Calculated properties

Formula; Space group; System; Method; Remark; Result
alpha-Al2O3; R-3c; Zr on Al's site next to Zr on Al's site, charge +1, spin 1/2, about D3 symmetry, nucleus: O with 3 Al at 1.85 to 2.00 Å and 1 Zr at 2.02 Å, 2.02 Å from the atom with the most spin, mean of 6 alike; r2SCAN on HSE06 geometries; the sign means little, as η is near 1; electric quadrupole interaction constant eQV_zz/h of O-17 2.47 MHz
rhodium silicide RhSi; Pnma; randomly placed Rh atoms on Si sites, 12.0 per 100 lattice sites, or 24% of the Si sites, atoms at rest, averaged over directions; LDA + Kubo-Greenwood on PBEsol geometries; "may be somewhat high, as the method gives the perfect crystal a resistivity too; the host has few or slow carriers, so it may be off severalfold; the lattice partly rebuilt itself on relaxing; a cell changed shape, which a film might not allow; not fully relaxed"; "residual resistivity ρ_0 177 μΩ-cm; residual electrical resistivity normalized by defect concentration 15 μΩ cm per % of sites"
SiO₂(101)-supported Sn_2 (α-cristobalite phase, 2.4 –OSiMe3 and 2.4 –OH per nm² of surface); -; lowest form found, unreacted with the surface; HSE06+D3(BJ)//r2SCAN+rVV10; "the same calculation in r2SCAN+rVV10 missed its lab check; may include a change of the surface itself; an atom lies within the surface"; average energy per atom needed to remove all atoms of the cluster from the surface to vacuum as free atoms 1.65 eV
amorphous mixed oxide of indium, gallium and zinc in the atomic proportions 2:3:1; -; "O atom (bonded to 1 In, 1 Ga and 1 Zn; 3.78 Å from the defect) at an O vacancy holding two H (charge 0; as two H on metals; the missing O was bonded to 2 In and 2 Ga; nearest metals Ga at 2.2 Å, In at 2.3 Å, In at 2.4 Å, Ga at 2.5 Å and In at 3.4 Å)"; LAK on r2SCAN geometries; "such values missed their lab check; a learned potential made the glass"; ¹⁷O QCC (C_Q) 4.86 MHz
the gas-phase dissociation Te(NH2)(NHtBu) → Te(NH2) + NHtBu; -; -; CCSD(T)//ωB97X-D3(BJ); not checked against measurements; BDE at 0 K 2.20 eV
monoclinic HfO2; P21/c; C on O's site next to Ti on Hf's site, charge +1, spin 1/2, on the O site with 3 Hf at a mean 2.08 Å, about C1 symmetry, nucleus: Ti with 1 C at 1.96 Å and 6 O at 1.99 to 2.23 Å, part of the defect, 1.96 Å from the atom with the most spin; hybrid DFT (HSE06); "not checked against measurements; this charge is never the stable one"; "⁴⁷Ti QCC -31.8 MHz; quadrupolar asymmetry parameter η_Q 0.84"
aqueous [Y(C6H6O7)(H2O)5]⁺; -; "square antiprismatic, singlet, ligand bound by 1 alcohol OH and 2 carboxyl O, protonated at carboxyl O and coordinated alcohol O; ligand, in any protonation state: citrate"; ωB97M-V/SMD//B3LYP-D4 with no outer waters; -; "HOMO energy -10.059 eV; LUMO energy (may be a diffuse state) 0.427 eV; continuum solvation energy -552.9 kJ/mol; electric dipole moment with respect to the center of mass 28.39 D"
reaction Rh(acac)(cod)* → Rh(acac)* + cod* on Rh(211) precovered with 7.9 O per nm²; -; 1.78 nm² cell, acac: acetylacetonate, cod: 1,5-cyclooctadiene; optB88-vdW//rev-vdW-DF2; "the same calculation in rev-vdW-DF2 missed its lab check on clean surfaces' barriers; the surface itself rearranges; DFT didn't follow the whole path"; forward activation barrier from the adsorbed reactant 1.29 eV
normal Al-O bond in the near-interface region of Al₂SiO₅ on GaN(0001); -; 1.4 Å into the amorphous Al2SiO5 from interface 1, the Ga face, (0001), of GaN against Al2SiO5, total charge 0, reaction: among the atoms of Al-O + HF, a step that breaks O-H, O-Al, O-Al, Al-F, Al-O and Al-F and forms O-H, Al-O, Al-F and Al-O; RPBE; "one path at one site in one model; a more direct path may be much lower; an end point may not be fully relaxed; more than one step, with one saddle converged; not checked against measurements"; E_a (forward) 0.83 eV
InAlP2 (P-4m2) with Be on 6.25% of the In sites (6.8×10²⁰ cm⁻³); -; ordered alloy, periodic array of neutral dopants, at the undoped r2SCAN lattice; DFT (r2SCAN); not checked against measurements; "mean linear eigenstrain of the cell -0.490 %; (c − c₀)/c₀ expected on cell optimisation -0.307 %; lattice strain perpendicular to the c axis upon cell relaxation -0.581 %; ratio of linear lattice strain to dopant concentration, ε/N -7.20 Å^3; calculated ΔE_g from dopant-induced strain only -0.035 eV"
dissociation of adsorbed SiBrI₂ into adsorbed SiI₂ and Br on Mo/Si-terminated tetragonal MoSi₂(110); -; -; optB88-vdW//rev-vdW-DF2; not checked against measurements; surface reaction energy ΔE, each adsorbate in its own cell -0.13 eV
Ta-for-Ti substitution at the coherent TiSi₂(C54)(001)/O-terminated SiO₂(α-quartz)(0001) interface; -; substituting for Ti 1.3 Å from the interface plane, one solute atom per 0.59 nm², matched at 1:1 surface cells, rotated by 0.1°, SiO2 strained by -2.9% and -3.4%, with a the shortest axis and c the longest; DFT (r2SCAN); "not checked against measurements; an idealized interface, with no sites tried inside the SiO2"; segregation energy relative to a substitutional site in bulk TiSi₂ (negative = favorable segregation) 0.55 eV
β-Si₃N₄(0001) surface with 6.0 NH₂ and 6.0 NH groups per nm²; -; "etch step (*N)2SiF2 + HF(g) + H2O(g) → (*N)SiF3 + *NH + H2O(g) (HF breaking the Si-N back bond, with H2O as the proton's relay; once the site has reacted with 1 HF; the site also has a dative bond to *NH2), 1.50 nm² cell"; rev-vdW-DF2//r2SCAN+rVV10; "r2SCAN+rVV10 missed its lab check on barriers; a higher saddle may lie on the way; a lower path may exist"; "activation energy from the adsorbed state 1.31 eV; saddle-point energy relative to the separated reactants -0.03 eV; E_a,rev (from the adsorbed products) 0.85 eV"
CaF2; Fm-3m; Ag migration by the interstitial mechanism, path: the lowest for long-range travel, charge 0; DFT (r2SCAN); "the supercell may bias an open shell's anisotropy; not checked against measurements"; "lowest principal value of the migration dipole tensor, P_saddle − ⟨P_ground⟩ with the ground state averaged over its orientations (positive when it dilates the lattice) -3.3 eV; ΔP_2 (ΔP_1 ≤ ΔP_2 ≤ ΔP_3), principal values of the saddle-point elastic dipole minus the orientation-averaged ground-state dipole, positive = expansive 0.3 eV; max. principal value of the migration dipole tensor, transition state minus orientational average of the ground state (> 0 for expansion) 2.8 eV"
gaseous Cu(nacnac)(C2H4); -; name: (N,N'-dimethyl-2,4-pentanediiminato)(ethylene)copper; binary-encounter-Bethe (BEB) theory on G0W0 levels//ωB97X-D3(BJ); not checked against measurements; "total electron ionization cross section at 50 eV 30.7 Å²; total electron ionization cross section at 70 eV 32.9 Å²; total electron ionization cross section at 100 eV 32.7 Å²; total electron ionization cross section at 200 eV 27.0 Å²; total electron ionization cross section at 500 eV 16.7 Å²; total electron ionization cross section at 1000 eV 10.3 Å²"
InAs (F-43m) with Ga on 1.56% of the In sites (2.8×10²⁰ cm⁻³); -; periodic array of neutral dopants, at the undoped r2SCAN+rVV10 lattice, no spin-orbit coupling; DFT (r2SCAN); not checked against measurements; "zone-folding-corrected conduction-band group velocity relative to the undoped band's, at the Fermi level that one electron per dopant would give 1; spectral weight retained by the unfolded CB at the energy that one electron per dopant would fill it to 99 %; gallium admixture in the conduction band at the level reached if each dopant gave one electron 1.6 %; percentage contribution of the replaced atom to the undoped conduction band, at the level it would fill to if each dopant gave one electron 1.0 %"